Simulation summary

crystal & space group & functional & work function [eV] \\
\hline
(110)-oriented BiO2 surface & P4_2/mnm & DFT (r2SCAN) & 5.73 \\